First-principles data

r2SCAN gives P at the C position (next to 6 W) in Hf<sub>2</sub>W<sub>2</sub>C<sub>3</sub>Si in P6<sub>3</sub>/mmc (doped with 5.56% phosphorus) a density of states within about 0.4 eV of the Fermi level of 0.353 states/eV per atom.

HSE06 predicts that a (110)-oriented Sc<sub>3</sub>Ir<sub>2</sub>Zn surface in P4/mmm (6.7 Å slab) has a work function of 3.85 eV.

BLYP predicts that Ge at the Sb position in K<sub>3</sub>Ag<sub>3</sub>Sb<sub>2</sub> in R-3m (1 of 8 replaced) has a calculated widest gap near the Fermi level of 0.976 eV and a calculated gap between filled and empty levels of 0.000 eV.

r2SCAN gives a (100)-oriented CoNi<sub>5</sub> surface in Cmmm (10.4 Å slab) a work function of 4.83 eV.